r2SCAN+D3(BJ) run on cubic Al1 La3 O1 (Pm-3m), N substituting for O (N_{O}), site fraction 1/8 finished: density of states within about 0.4 eV of the Fermi level = 0.584 states/eV per atom
DFT (PBEsol) run on rhombohedral Pd2 Sb1 Sn4 (R-3m), Co substituting for Pd (Co_{Pd}), site fraction 1/8 finished: density of states within about 0.4 eV of the Fermi level = 0.506 states/eV per atom
DFT (r2SCAN) run on HfTi7C2N2 (Pmm2) finished: density of states within about 0.4 eV of the Fermi level = 0.529 states/eV per atom
hybrid DFT (HSE06) run on trigonal Ag1 Au2 In1 Sb1 (P3m1) finished: density of states within about 0.4 eV of the Fermi level = 0.324 states/eV per atom